Simulation summary

K2SrPbBr6 [P21/c] / r²SCAN+rVV10 / mean Bader atomic volume of potassium 22.4 Å^3 / mean Bader atomic volume of strontium 19.3 Å^3 / mean Bader atomic volume of lead 25.0 Å^3 / mean Bader atomic volume of bromine 43.8 Å^3
double perovskite Pr2CoTiO6 / r²SCAN+U / mean Bader atomic volume of praseodymium 16.4 Å^3 / mean Bader atomic volume of cobalt 8.8 Å^3 / mean Bader atomic volume of titanium 6.6 Å^3 / mean Bader atomic volume of oxygen 12.4 Å^3
Hf6Rh5Zn [#71] / r2SCAN / mean Bader atomic volume of hafnium 13.7 Å^3 / mean Bader atomic volume of rhodium 22.0 Å^3 / mean Bader atomic volume of zinc 16.6 Å^3
ZrPd12Au6 [#148] / r2SCAN / mean Bader atomic volume of zirconium 12.2 Å^3 / mean Bader atomic volume of palladium 15.6 Å^3 / mean Bader atomic volume of gold 17.3 Å^3